Calculated properties

Si5Ge2Sn3 in Cm, #8
functional: r²SCAN
D(E) averaged from about 0.4 eV below to about 0.4 eV above EF: 0.072 states/eV per atom

Fe3Pt4Ni5 in Pmmm, #47, Zn substitutional on Pt (site 1 of 2), dopant: Zn, 25%
functional: r²SCAN
D(E) averaged from about 0.4 eV below to about 0.4 eV above EF: 0.614 states/eV per atom
spin polarization near the Fermi level: -53.50 %
cell spin magnetic moment: 14.41 μB
max. atomic spin moment ms: 3.377 μB

TaMoSe3Te in P3m1, #156, neutral antisite Mo on the Te sublattice, cell size N_atoms = 24
functional: rev-vdW-DF2
D(E) averaged from about 0.4 eV below to about 0.4 eV above EF: 0.251 states/eV per atom

hexagonal ReB2
functional: optB88-vdW
D(E) averaged from about 0.4 eV below to about 0.4 eV above EF: 0.227 states/eV per atom

Ti2NbVSi8 in C222, #21
functional: PBE
D(E) averaged from about 0.4 eV below to about 0.4 eV above EF: 0.327 states/eV per atom
energy relative to the composition-weighted average of TiVSi4 and TiNbSi4 in their F222 forms: 1.988 meV atom⁻¹

Si5C in Imm2, #44
functional: PBEsol
D(E) averaged from about 0.4 eV below to about 0.4 eV above EF: 0.090 states/eV per atom

Ti3Co3SiGe2 in P-6, #174
functional: LDA (VWN)
D(E) averaged from about 0.4 eV below to about 0.4 eV above EF: 0.797 states/eV per atom
max. atomic spin moment ms: 0.000 μB

TiSnS4 in C2/m, Ga substituting for Ti, 25% Ga
functional: PBE+D3(BJ)
remark: doubtful
D(E) averaged from about 0.4 eV below to about 0.4 eV above EF: 0.303 states/eV per atom